Calculated properties

LiSb<sub>2</sub>F<sub>7</sub> (space group Pnma, orthorhombic), 121Sb Mössbauer spectroscopy
functional: r²SCAN+rVV10
isomer shift (IS) at the Sb site relative to InSb: -6.47 mm/s
Sb quadrupole interaction eQV_zz: 15.78 mm/s
Sb-site V<sub>zz</sub>: -36.0 ×10²¹ V/m²
asymmetry parameter of the electric field gradient at Sb: 0.01

HfSnSb (space group P4/nmm, tetragonal), 121Sb Mössbauer spectroscopy
functional: r²SCAN
isomer shift (IS) at the Sb site relative to InSb: 0.48 mm/s
Sb quadrupole interaction eQV_zz: -1.54 mm/s
Sb-site V<sub>zz</sub>: 3.50 ×10²¹ V/m²
asymmetry parameter of the electric field gradient at Sb: 0.00

Nb<sub>3</sub>Sb(PO<sub>4</sub>)<sub>6</sub> (space group Pc, monoclinic), 121Sb Mössbauer spectroscopy
functional: r²SCAN
isomer shift (IS) at the Sb site relative to InSb: -12.67 mm/s
Sb quadrupole interaction eQV_zz: 1.56 mm/s
Sb-site V<sub>zz</sub>: -3.56 ×10²¹ V/m²
asymmetry parameter of the electric field gradient at Sb: 0.53

Rb<sub>2</sub>CaYbSb<sub>2</sub> (space group P-4m2, tetragonal), 121Sb Mössbauer spectroscopy
functional: r²SCAN+rVV10
isomer shift (IS) at the Sb site relative to InSb: 1.35 mm/s
Sb quadrupole interaction eQV_zz: -1.92 mm/s
Sb-site V<sub>zz</sub>: 4.38 ×10²¹ V/m²
asymmetry parameter of the electric field gradient at Sb: 0.05

NiSiSb (space group P2<sub>1</sub>/c, monoclinic), 121Sb Mössbauer spectroscopy
functional: r²SCAN
isomer shift (IS) at the Sb site relative to InSb: -0.42 mm/s
Sb quadrupole interaction eQV_zz: -4.36 mm/s
Sb-site V<sub>zz</sub>: 9.94 ×10²¹ V/m²
asymmetry parameter of the electric field gradient at Sb: 0.38

Ca<sub>6</sub>SbAs<sub>3</sub> (space group Cmc2<sub>1</sub>, orthorhombic), 121Sb Mössbauer spectroscopy
functional: r²SCAN+rVV10
isomer shift (IS) at the Sb site relative to InSb: 1.17 mm/s
Sb quadrupole interaction eQV_zz: -6.44 mm/s
Sb-site V<sub>zz</sub>: 14.7 ×10²¹ V/m²
asymmetry parameter of the electric field gradient at Sb: 0.62

Rh<sub>2</sub>TiSb (space group I4/mmm, tetragonal), 121Sb Mössbauer spectroscopy
functional: r²SCAN
isomer shift (IS) at the Sb site relative to InSb: 3.18 mm/s
Sb quadrupole interaction eQV_zz: -4.95 mm/s
Sb-site V<sub>zz</sub>: 11.3 ×10²¹ V/m²
asymmetry parameter of the electric field gradient at Sb: 0.04

Ca2RuSbO6 (space group P21/c, No. 14), Sb-121 Mossbauer data
functional: r²SCAN
isomer shift (IS) at the Sb site relative to InSb: 7.06 mm/s
Sb quadrupole interaction eQV_zz: 1.70 mm/s
Sb-site V<sub>zz</sub>: -3.88 ×10²¹ V/m²
asymmetry parameter of the electric field gradient at Sb: 0.74

Y<sub>4</sub>SbSe<sub>3</sub> (space group I4/mmm, tetragonal), 121Sb Mössbauer spectroscopy
functional: r²SCAN+rVV10
isomer shift (IS) at the Sb site relative to InSb: 1.77 mm/s
Sb quadrupole interaction eQV_zz: -0.65 mm/s
Sb-site V<sub>zz</sub>: 1.47 ×10²¹ V/m²
asymmetry parameter of the electric field gradient at Sb: 0.00

MgAg14Sb (space group Amm2), 121Sb Mössbauer spectrum
functional: r²SCAN
isomer shift (IS) at the Sb site relative to InSb: -1.29 mm/s
Sb quadrupole interaction eQV_zz: 4.62 mm/s
Sb-site V<sub>zz</sub>: -10.5 ×10²¹ V/m²
asymmetry parameter of the electric field gradient at Sb: 0.32

Ca<sub>8</sub>Pd<sub>2</sub>Sb (space group C2/m, monoclinic), 121Sb Mössbauer spectroscopy
functional: r²SCAN
isomer shift (IS) at the Sb site relative to InSb: 0.74 mm/s
Sb quadrupole interaction eQV_zz: -6.27 mm/s
Sb-site V<sub>zz</sub>: 14.3 ×10²¹ V/m²
asymmetry parameter of the electric field gradient at Sb: 0.52

Ca<sub>4</sub>BiSbN (space group I4mm, tetragonal), 121Sb Mössbauer spectroscopy
functional: r²SCAN+rVV10
isomer shift (IS) at the Sb site relative to InSb: 1.24 mm/s

Fe<sub>2</sub>SbBr<sub>8</sub> (space group C2/m, monoclinic), 121Sb Mössbauer spectroscopy
functional: r²SCAN+rVV10
isomer shift (IS) at the Sb site relative to InSb: -8.78 mm/s
Sb quadrupole interaction eQV_zz: 1.85 mm/s
Sb-site V<sub>zz</sub>: -4.22 ×10²¹ V/m²
asymmetry parameter of the electric field gradient at Sb: 0.68

Ba<sub>4</sub>BiSbO<sub>8</sub> (space group Cmmm, orthorhombic), 121Sb Mössbauer spectroscopy
functional: r²SCAN
isomer shift (IS) at the Sb site relative to InSb: 7.33 mm/s
Sb quadrupole interaction eQV_zz: -0.26 mm/s
Sb-site V<sub>zz</sub>: 0.59 ×10²¹ V/m²
asymmetry parameter of the electric field gradient at Sb: 0.90

NbSb (space group P2<sub>1</sub>3, cubic), 121Sb Mössbauer spectroscopy
functional: r²SCAN
isomer shift (IS) at the Sb site relative to InSb: 1.35 mm/s
Sb quadrupole interaction eQV_zz: 3.82 mm/s
Sb-site V<sub>zz</sub>: -8.71 ×10²¹ V/m²
asymmetry parameter of the electric field gradient at Sb: 0.00

Sc<sub>4</sub>BiSbN (space group Cmcm, orthorhombic), 121Sb Mössbauer spectroscopy
functional: r²SCAN
isomer shift (IS) at the Sb site relative to InSb: 1.88 mm/s
Sb quadrupole interaction eQV_zz: 1.27 mm/s
Sb-site V<sub>zz</sub>: -2.91 ×10²¹ V/m²
asymmetry parameter of the electric field gradient at Sb: 0.14

chalcopyrite zinc tin antimonide, 121Sb Mössbauer spectroscopy
functional: r²SCAN+rVV10
isomer shift (IS) at the Sb site relative to InSb: 0.06 mm/s
Sb quadrupole interaction eQV_zz: 11.43 mm/s
Sb-site V<sub>zz</sub>: -26.1 ×10²¹ V/m²
asymmetry parameter of the electric field gradient at Sb: 0.60

RuSbAs (space group P21/c), 121Sb Mössbauer spectrum
functional: r²SCAN
isomer shift (IS) at the Sb site relative to InSb: -0.22 mm/s
Sb quadrupole interaction eQV_zz: 12.33 mm/s
Sb-site V<sub>zz</sub>: -28.1 ×10²¹ V/m²
asymmetry parameter of the electric field gradient at Sb: 0.64

Ca<sub>6</sub>SbO<sub>8</sub> (space group Fm-3m, cubic), 121Sb Mössbauer spectroscopy
functional: r²SCAN
isomer shift (IS) at the Sb site relative to InSb: -1.81 mm/s
Sb quadrupole interaction eQV_zz: 0.00 mm/s

Ba<sub>2</sub>InSbSe<sub>5</sub> (space group Cmc2<sub>1</sub>, orthorhombic), 121Sb Mössbauer spectroscopy
functional: r²SCAN+rVV10
isomer shift (IS) at the Sb site relative to InSb: -7.42 mm/s
Sb quadrupole interaction eQV_zz: 5.93 mm/s
Sb-site V<sub>zz</sub>: -13.5 ×10²¹ V/m²
asymmetry parameter of the electric field gradient at Sb: 0.08

Gd<sub>3</sub>SbO<sub>7</sub> (space group Cmcm, orthorhombic), 121Sb Mössbauer spectroscopy
functional: r²SCAN
isomer shift (IS) at the Sb site relative to InSb: 8.03 mm/s
Sb quadrupole interaction eQV_zz: -5.86 mm/s
Sb-site V<sub>zz</sub>: 13.4 ×10²¹ V/m²
asymmetry parameter of the electric field gradient at Sb: 0.32

La<sub>2</sub>InSbO<sub>7</sub> (space group Imma, orthorhombic), 121Sb Mössbauer spectroscopy
functional: r²SCAN
isomer shift (IS) at the Sb site relative to InSb: 7.79 mm/s
Sb quadrupole interaction eQV_zz: -5.32 mm/s
Sb-site V<sub>zz</sub>: 12.1 ×10²¹ V/m²
asymmetry parameter of the electric field gradient at Sb: 0.28

TiSb (space group P213), 121Sb Mössbauer spectrum
functional: r²SCAN
isomer shift (IS) at the Sb site relative to InSb: 0.72 mm/s
Sb quadrupole interaction eQV_zz: 3.56 mm/s
Sb-site V<sub>zz</sub>: -8.13 ×10²¹ V/m²
asymmetry parameter of the electric field gradient at Sb: 0.00

uranium monoantimonide (space group R-3m, rhombohedral), 121Sb Mössbauer spectroscopy
functional: r²SCAN+rVV10
isomer shift (IS) at the Sb site relative to InSb: 1.28 mm/s
Sb quadrupole interaction eQV_zz: 1.12 mm/s
Sb-site V<sub>zz</sub>: -2.56 ×10²¹ V/m²
asymmetry parameter of the electric field gradient at Sb: 0.00